DFT results

Cs3NaAuI2Cl in Pm / DD-r²SCANH / theoretical smallest valence-to-conduction band gap at the same k-point: 5.316 eV